Simulation summary

According to DFT-PBE, RhCo4 in Immm (remark: doubtful: it includes the strain energy of another functional's geometry) has a formation energy per atom of 0.1 eV/atom.
At the PBE+D3(BJ) level, a two-dimensional structure of rhombohedral MnBiInTe4 in R3m (thickness of 2 layers) (remark: doubtful) shows a vacuum work function of 4.9 eV.
According to PET-OMat-S (machine-learned potential), a (11-20)-oriented surface of rhombohedral RuNi in R-3m (7.9 Å thin film) has a surface energy σ of 2.4 J m-2.
At the WC level, a (010)-oriented surface of monoclinic AuCu3Sn4 in C2/m (8.4 Å thin film) shows a DOS near EF (about ±0.2 eV) of 0.448 states/eV per atom.